| compound | space group | theory | calculated minimum direct energy gap [eV] | theoretical density [g cm⁻³] | energy relative to competing phases [meV per atom] |
|---|---|---|---|---|---|
| tetragonal lithium copper oxide (LiCuO) | I4/mmm | HSE06 hybrid DFT | 3.06 | 4.19 | -17 |